{"compound": "In at the coincidence interface of Mo(110) with β-Si3N4(0001)", "system": "most stable site, one solute atom per 1.05 nm², matched at 15:2 surface cells, rotated by 19.5°, Si3N4 strained by 3.6% and 1.5%", "method": "r²SCAN", "remark": "an idealized interface, with no sites tried inside the Si3N4", "shortest In-Mo distance from the solute [Å]": 2.73, "shortest In-N distance from the solute [Å]": 2.84, "shortest In-Si distance from the solute [Å]": 3.15, "Bader charge of the In solute [e]": 0.18, "Hirshfeld magnetic moment of the In solute [μB]": 0.00, "Voronoi volume of the In solute [Å³]": 18.5}